DFT results

non-crystalline Hf23.9Ta5.8Ge2.6O67.6 by r2SCAN with HSE06's shift (remark: a learned potential made the glass) => calculated optical band gap (Tauc) 5.145 eV, RI at 633 nm 2.069
amorphous Zn50In39Sn11 oxide by r2SCAN+rVV10 (remark: a learned potential made the glass) => harmonic lattice specific heat CV at 500 K 0.472 J g⁻¹ K⁻¹, harmonic lattice specific heat CV at 600 K 0.484 J g⁻¹ K⁻¹
non-crystalline Hf33Zr3.5Sc2.3O30.6N30.6 by r2SCAN+rVV10 (remark: a learned potential made the glass; this method failed its lab check; its conductivities tend to be low) => κAF at 600 K 0.971 W m⁻¹ K⁻¹
non-crystalline SiB0.484C0.129 (2.505 g/cm3) by r2SCAN+rVV10 (remark: a learned potential made the glass) => P -0.9 GPa